First-principles data

crystal, symmetry, case, method, remark, substitution energy [eV]
FeCuGe4 (iron copper germanide), Fmmm, "Mo substituting for Fe, site fraction 1/4", MS2, doubtful: it includes the strain energy of another functional's geometry, 0.62
Na2AgPbCl6 (sodium silver lead chloride), R3, "Ca substituting for Na (site 1 of 2), site fraction 1/8", MACE-MPA-0 (machine-learned potential), -, -3.79
W2TiMoSe8 (tungsten titanium molybdenum selenide), Cm, "Nb substituting for W (site 2 of 2), site fraction 1/4", PET-MAD-S 1.6 (machine-learned potential), doubtful: it includes the strain energy of another functional's geometry, -1.22
Hf3TiS5Se3, Cm, "Sb substituting for Se (next to 2 Hf and 1 Ti), site fraction 1/9", HSE06+D3(BJ), doubtful: it includes the strain energy of another functional's geometry, 3.02
Nb3Mo, Fm-3m, "Mn substituting for Mo, 1 in 8", SevenNet-0 (machine-learned potential), -, 0.67
Pt2Ni3CuAl6 intermetallic, Cm, "Au substituting for Pt (next to 8 Al, 1 Cu, 4 Ni and 1 Pt), site fraction 1/6", optB88-vdW, doubtful: it includes the strain energy of another functional's geometry, 1.56
PtPd5 intermetallic, P-6m2, "Fe substituting for Pd (site 2 of 3), site fraction 1/45", r2SCAN+rVV10, doubtful: it includes the strain energy of another functional's geometry, -1.62
ScFe2Al4 intermetallic, I4/mmm, "Zn substituting for Al, site fraction 1/16", GGA-PBEsol, -, 0.17
HfZr2Ta3N6, P3m1, "Na substituting for Ta (site 1 of 3), 1 in 12", HSE, doubtful: it includes the strain energy of another functional's geometry, 2.43
MgV2O4 (magnesium vanadium oxide), I41/amd, "Ca substituting for Mg, site fraction 1/4", HSE, not the ground state; doubtful: it includes the strain energy of another functional's geometry, -0.20
Nb2CoSi2, C2/m, "Fe substituting for Co, 1 in 6", HSE, doubtful: it includes the strain energy of another functional's geometry, 0.99
ordered In0.6Ga0.4N, I-4m2, "Cd substituting for In (site 2 of 2), site fraction 1/15", GGA-PBEsol, -, 2.10
CdSbP, C2, "Sn substituting for Sb, site fraction 1/8", r²SCAN, -, 0.79
In3Al3P2As4, P3m1, "Si substituting for P (next to 4 Al), site fraction 1/6", HSE, doubtful: it includes the strain energy of another functional's geometry, 2.49
Co3AsO8, R-3m, "Te substituting for As, site fraction 1/4", HSE, "doubtful: the cells may be in different spin or electronic states, so their differences needn't come from the stated change", -0.48
MgPt2Al intermetallic, I4/mmm, "Ag substituting for Mg, site fraction 1/8", HSE, -, 1.52